lanthanum cobalt phosphide LaCo2P (Cmmm), ferromagnetic configuration by PBEsol -> a 3.761 Å, unit-cell parameter b 16.87 Å, lattice parameter c 3.920 Å, mass density 7.688 g/cm³, mean nearest-neighbor separation 2.436 Å